{"compound": "hexagonal Ge2Sb2Te5", "system": "+1.5% shear deformation between [1-100] and [0001]", "method": "r²SCAN+rVV10", "remark": "doubtful: the k-mesh, or the interpolation on it, may be too coarse", "electronic DOS in a window of about ±0.2 eV centered on the Fermi energy [states/eV per atom]": 0.102}
{"compound": "tetragonal Pt2Pd3", "space_group": "I4/mmm, #139", "method": "r2SCAN meta-GGA", "electronic DOS in a window of about ±0.2 eV centered on the Fermi energy [states/eV per atom]": 1.886, "GH [GPa]": 51.74, "E_VRH [GPa]": 143.9, "elastic stiffness coefficient c11 [GPa]": 309.4, "elastic stiffness coefficient c12 [GPa]": 159.4, "elastic stiffness coefficient c13 [GPa]": 196.4}